bare Si(100), with buckled dimers (p(2×2)), C atom (bonded to 2 C and N) of intact adsorbed aniline, coverage 0.85 per nm²; r²SCAN+rVV10; d_min(C–C) 1.34 Å; C-C bond length (max) 1.50 Å; d_C-N 1.47 Å; height relative to the topmost heavy atom of the surface before adsorption 1.7 Å
hydrogenated amorphous SiCN with 39 atomic percent hydrogen (simulated as Si₃₆N₂₂C₂₈H₅₄), reaction Si-CH3 + H2O → Si-OH + CH4 of one molecule with one Si-CH3 bond, at one 1.87 Å bond picked as typical, with the attacked Si bonded to 1 H and 3 C, and the leaving C to 3 H and 1 Si at angles of 105°, 113° and 114° to the bond; r²SCAN on r²SCAN+rVV10 geometries (remark: the same calculation in r2SCAN+rVV10 missed its lab check on reaction energies; the glass is a bond-switching model); ΔE_r (free gas + empty glass → reacted glass + free gaseous byproduct, < 0 if favorable) -1.34 eV
formation of Ta(HF)NF₃* from Ta(NH)F₄* on the N-terminated (10-11) facet of ε-phase TaN; RPBE//rev-vdW-DF2 (remark: this method puts whole depositions too far uphill); reaction energy at infinite separation of the adsorbed species 0.88 eV
threefold-coordinated Si atom with one dangling bond and three N neighbours, near the interface between Si₃N₄ and the polar faces of GaN, 5.1 Å into the amorphous Si3N4 from interface 2, the N face, (000-1), of GaN against Si3N4, total charge 0, reaction: Si-H + H′2 → Si-H′ + HH′; HISS (remark: one path at one site in one model; a route with other bond changes is lower; not checked against measurements); transition-state energy relative to the isolated neutral passivated site and gas-phase H₂ 3.46 eV
amorphous Si₃N₄ network, reaction Si-N + NH3 → Si-NH2 + H-N of one molecule with one Si-N bond, at one 1.74 Å bond picked as typical, with the attacked Si bonded to 4 N, and the leaving N to 3 Si at angles of 109° and 130° to the bond; PBE0-D3(BJ) on r²SCAN+rVV10 geometries (remark: a learned potential made the glass; the attacked bond doesn't fully break; a higher saddle may lie on the way); theoretical electronic gap of the cell at k = 0 in the transition state (TS) 4.92 eV
clean RuAl(110) slab, Cl atom (bonded to Al and 2 Ru of the surface) of reacted BCl3 (split into BCl2 (on Ru) and Cl (on Al and Ru)), coverage 1.00 per nm²; RPBE ΔSCF on r²SCAN+rVV10 geometries (remark: not checked against measurements; other products may be lower); ΔBE(Cl 2p3/2) vs. Cl bonded to B in BCl₃(g) (adsorbate-free surface work function Φ added) -3.29 eV
clean Cu(111), reaction Ru(tmm)(CO)3 → Ru(tmm)(CO)2* + CO* (Ru(tmm)(CO)3 = tricarbonyl(trimethylenemethane)ruthenium) at a full inhibitor layer of aniline (bound by aniline → C6H6N* + ½ H2; 5.4 per nm²), 1.48 nm² cell; r²SCAN+rVV10 (remark: not checked against measurements; a surface atom is drawn up, over an unknown barrier); ΔE, separated reactants → adsorbed products 1.83 eV
isolated neutral Tc–I atom pair, lowest electronic state found, spin-unrestricted; scalar-relativistic r²SCAN; net number of unpaired spins at a separation of 2.4 Å 6
amorphous form of InGaZnO₄, In atom (bonded to 5 O; 3.99 Å from the defect) at interstitial H (charge +1; as a hydroxyl; nearest metals Ga at 2.4 Å, Zn at 2.4 Å, Zn at 2.5 Å, Zn at 2.8 Å and Ga at 2.9 Å); LAK on r²SCAN geometries (remark: such values missed their lab check, which had only other elements; a learned potential made the glass; the sign means little, as η is near 1); indium-115 quadrupolar coupling C_Q -75 MHz
monoclinic zirconium oxide, H_{O}, on the 4e site with 3 Zr + 1 O neighbours at a mean 2.21 Å, with the pure elements as reservoirs; r²SCAN with HSE06 band edges (remark: not checked against measurements); defect formation energy at mid-gap 3.67 eV; most stable charge state with the Fermi level at midgap 1 e
a-HfO₂ slab with 6.7 surface OH per nm², reaction O-H* + Hf(NMe2)4 → O-Hf(NMe2)3* + HNMe2 (Hf(NMe2)4 = tetrakis(dimethylamido)hafnium) at a full inhibitor layer of (diethylamino)trimethylsilane (bound by SiMe3(NEt2) + H* → SiC3H9* + C4H11N; 2.5 per nm²), 1.19 nm² cell; r²SCAN+rVV10 (remark: one patch of a glass that a learned potential made); QTAIM charge of the reacting O atom at the transition state -1.32 e; QTAIM charge of the reacting H atom at the transition state 0.58 e; QTAIM charge of the reacting Hf atom at the transition state 2.47 e; QTAIM charge of the reacting N atom at the transition state -1.23 e
gas-phase dissociative electron attachment e⁻ + SbH2(iPr) → SbH2 + iPr⁻; CCSD(T)//ωB97X-D3(BJ) (remark: not checked against measurements); 0 K thermochemical threshold energy 2.36 eV
4H-SiC (space group P63mc), interstitial Fe, net spin 3 μB at charge +1 and 2 μB at charge 0, in a metastable form at charge +1; r²SCAN (remark: such values missed their lab check); E_rel (q = +1, from the q = 0 geometry) 0.33 eV; Huang–Rhys factor in charge state +1, starting from the geometry of charge state 0 5.0; energy of the effective phonon mode at charge +1, 1D configuration coordinate for the +1/0 transition 57 meV; E_rel (q = 0, from the q = +1 geometry) 0.34 eV; Huang–Rhys factor in charge state 0, starting from the geometry of charge state +1 4.9; energy of the effective phonon mode at charge 0, 1D configuration coordinate for the +1/0 transition 60 meV
amorphous Al2SiO5, one Ar atom, at one cell's bottleneck, in a ring of 5 Al, 2 Si and 7 O atoms, centred 1.48 Å from the nearest atom of the undisturbed glass, closest contact Ar to O 2.46 Å; PBE0-D3(BJ) on r²SCAN+rVV10 geometries (remark: not checked against measurements; a learned potential made the glass; bonds of the glass change); percolation barrier for permeation through the glass, measured from the free gas 2.51 eV
clean Ru(0001), surface Ru atom (bonded to 9 Ru, and to F of the adsorbate; level with the adsorbate-free surface's top heavy atom; one of 3 alike) beside intact adsorbed TaF5, coverage 0.99 per nm²; PBEsol ΔSCF on r²SCAN+rVV10 geometries (remark: its lab check passed, but had no case like this); BE(Ru 3d5/2) relative to the Fermi edge with single-line experimental calibration 279.83 eV; Ru 3d5/2 BE shift from the substrate signal -0.16 eV
an adlayer of OH on Si-terminated Mo5Si3(110), 1.01 nm² cell; rev-vdW-DF2 (remark: not checked against measurements; the surface itself rearranges); average formation energy per adsorbed species at 19.9 per square nanometre, relative to H₂O and H₂ in the gas phase -0.48 eV
the gas-phase dissociation GaMe2(NH2) → GaMe(NH2) + CH3; r²SCAN-D4//ωB97X-D3(BJ) (remark: not checked against measurements); 0 K bond dissociation energy 3.02 eV
5-layer stack of WS2 in AbA BcB CaC AbA BaB stacking, sites lettered from the bottom, anions in capitals; DFT-LDA (remark: not checked against measurements); valence band maximum with respect to the top-surface vacuum level -5.338 eV; conduction band minimum relative to the top vacuum level -4.428 eV
gaseous RhH(PF3)4⁺, doublet, cation of: hydridotetrakis(trifluorophosphine)rhodium; ωB97X-D3(BJ); ZPE correction 1.428 eV
CaCu5-type YCu₅ (space group P6/mmm, hexagonal), (11-20) top surface, current in that plane and perpendicular to [0001], single crystal with fully diffuse surfaces; r²SCAN + a Boltzmann size-effect model (remark: not checked against measurements; its bulk resistivity comes from a calculation that missed its lab check); resistivity at 295 K for a film thickness of 5 nm 27.6 μΩ-cm; resistivity at 295 K for a film thickness of 10 nm 19.6 μΩ-cm; resistivity at 295 K for a film thickness of 20 nm 15.4 μΩ-cm
ZnEt2 adsorbed on Si0.5Ge0.5(100), with OH on each dimer's Si and H on its Ge, on alternate sides of the row, coverage 0.82 per nm², reacted: split into ZnC2H5 (on Ge and O) and C2H5 (on Si), 1 Zn-C bond opened; r²SCAN+rVV10 (remark: not checked against measurements; one random arrangement of the alloy; other products may be lower); reaction energy for chemisorption from the gas, with reaction at the surface (negative = exothermic) -1.40 eV
gaseous Mn(CO)2, name: dicarbonylmanganese; ωB97M-V//ωB97X-D3(BJ) (remark: not checked against measurements); vertical ionization potential 6.62 eV
H-covered Si(001)-2×1 with one Ga atom in place of the first atom's dimer partner, reaction H* + H* → H2(g) (recombinative desorption) at neighbouring atoms of two dimers in one row (Si-H and Si-H), no H on Ga, 2.36 nm² cell; r²SCAN+rVV10; zero-point energy correction to the activation energy -0.09 eV; zero-point energy correction to the reaction energy to the separated products -0.15 eV
cuprite (dicopper oxide), Hf_{Cu}, in the growth that favours it most, with chemical potentials relative to the elements of -8.27 eV for Hf and 0 eV for Cu; r²SCAN with HSE06 band edges (remark: not checked against measurements); formation energy E_f of the defect with charge +1 for a Fermi level at the top of the valence band 5.22 eV; defect formation energy at mid-gap 6.24 eV
the antiphase boundary on (1 2 1) with displacement vector 1/2[1 -1 1] in CsCl-type NiAl; r²SCAN; interfacial excess volume per unit area 0.15 Å; d_min(Al-Al) 2.65 Å; closest Al-Ni approach 2.42 Å; d_min(Ni-Ni) 2.55 Å
gas-phase dissociation ReO2Me → ReO2 + CH3; PBE0-D3(BJ)//ωB97X-D3(BJ) (remark: not checked against measurements); 0 K bond dissociation energy 3.33 eV
NH₃* + O* → NH₂* + OH* step on the (110) surface of CoAl with mixed Al/Co termination; optB88-vdW//rev-vdW-DF2 (remark: not checked against measurements); reaction energy at infinite separation of the adsorbed species 0.26 eV
β-LiAl (space group Fd-3m), r2SCAN structure; HSE; G/A (ballistic) across (001) 0.145 ×10¹⁵ S/m²; G/A (ballistic) across (110) 0.145 ×10¹⁵ S/m²; G/A (ballistic) across (111) 0.142 ×10¹⁵ S/m²
fluorine interstitial (F_i) in amorphous Ga₂O₃, at a site where it rests at charge -1 as a fluoride ion, with F bonded to Ga at 1.86 Å, Ga at 2.23 Å, Fermi level at the conduction band minimum, against ½F2; DD-PBE0 (remark: a learned potential made the glass; not checked against measurements; one site in one model); formation energy in charge state -1 -4.01 eV
magnesium solute at the Σ3[1-10](112) symmetrical tilt grain boundary in body-centered cubic molybdenum, substituting for Mo 1.4 Å from the boundary plane, one solute atom per 0.73 nm²; r²SCAN (remark: this method missed its lab check); energy change on moving the solute from a substitutional site in bulk Mo to the segregation site -0.02 eV
CH₃C(CH₃)NCCH(a) → CH₃C(CH₃)N(a) + CHC(a), CoSi(100), Co/Si termination; RPBE//rev-vdW-DF2 (remark: not checked against measurements); reaction energy at infinite separation of the adsorbed species -0.42 eV
the gas-phase dissociative electron attachment e⁻ + Mg(NH2)(OtBu) → Mg(NH2)⁻ + OtBu; r²SCAN-D4//ωB97X-D3(BJ) (remark: not checked against measurements); 0 K thermochemical threshold energy 3.01 eV